Q: What does r2SCAN+rVV10 give for LiCdAlF6 [P6322]?
A: The net spin moment is 0.00 μB per atom.

Q: What does HSE06+D3 give for Ti6SiS14 [R-3]?
A: The net spin moment is 0.00 μB per atom.

Task: estimate the DFT (r2SCAN) result for Zr3Tl2C2 [R-3m].
Answer: net spin moment 0.00 μB per atom

Q: What does DFT (r2SCAN) give for Na2Si3O7 [Aem2]?
A: The net spin moment is 0.00 μB per atom.

Q: What does DFT (r2SCAN) give for Ca6C9H9Br10Cl2 [P-3]?
A: The net spin moment is 0.00 μB per atom.

Task: estimate the DFT (r2SCAN) result for MgGe28MoTe6Se24 [P1] (remark: the magnetic order is undecided).
Answer: net spin moment 0.06 μB per atom

Task: estimate the DFT (r2SCAN) result for AgTa2Se4 [Pmm2].
Answer: net spin moment 0.00 μB per atom

Q: What does DFT (r2SCAN) give for Ta5GeB2 [I4/mcm]?
A: The net spin moment is 0.00 μB per atom.

Q: What does DFT (r2SCAN) give for LaPd2 [I4/mmm]?
A: The net spin moment is 0.00 μB per atom.

Q: What does HSE06+D3 give for Na2Cd2S3 [R-3m]?
A: The net spin moment is 0.00 μB per atom.

Task: estimate the r2SCAN+U+rVV10 result for TlFe(CO3)(TeO3) [P1].
Answer: net spin moment 0.00 μB per atom

Task: estimate the DFT (r2SCAN) result for CdMoTeO6 [P-421m].
Answer: net spin moment 0.00 μB per atom

Task: estimate the r2SCAN+rVV10 result for KBa2PCl2 [P63mc].
Answer: net spin moment 0.00 μB per atom

Task: estimate the DFT-PBEsol result for BaHfTi2N4 [P4/nmm].
Answer: net spin moment 0.00 μB per atom

Q: What does DFT-PBEsol give for Y2Si2O7 [C2]?
A: The net spin moment is 0.00 μB per atom.

Task: estimate the r2SCAN+U+rVV10 result for Cu2V2O7 [C2] (remark: the magnetic order is undecided).
Answer: net spin moment 0.00 μB per atom

Q: What does DFT (r2SCAN) give for NaMg2Sc2Zr2N3 [P-3m1] (remark: the magnetic order is undecided)?
A: The net spin moment is 0.06 μB per atom.

Q: What does DFT (r2SCAN) give for Ti2Cd2O [P-3m1]?
A: The net spin moment is 0.00 μB per atom.

Task: estimate the DFT (r2SCAN) result for K2Ba3HgAs2S2 [P-3m1].
Answer: net spin moment 0.00 μB per atom

Task: estimate the DFT (r2SCAN) result for MgMo5Zn4Ga10 [I4/m].
Answer: net spin moment 0.00 μB per atom

Task: estimate the DFT (r2SCAN) result for Ti4GeBi2 [I4/mcm] (remark: the magnetic order is undecided).
Answer: net spin moment 0.15 μB per atom

Q: What does r2SCAN+rVV10 give for Mg4N2Te [Fd-3m]?
A: The net spin moment is 0.00 μB per atom.

Task: estimate the DFT (r2SCAN) result for TlLaThTiO6 [P4/nmm].
Answer: net spin moment 0.00 μB per atom

Task: estimate the r2SCAN+rVV10 result for Y3Ge4SiBr [Pmmn].
Answer: net spin moment 0.00 μB per atom